Simulation summary

DFT (PBEsol) gives the Pd5Ir(11-20) surface (#187) (t_film = 4.1 Å) a WF of 4.85 eV. DFT (PBEsol) predicts that IrRh5Co8 (C2) has a mean interatomic distance between iridium and its 12 nearest neighbouring atoms of 2.601 Å and a mean interatomic distance between rhodium and its 12 nearest neighbouring atoms of 2.587 Å.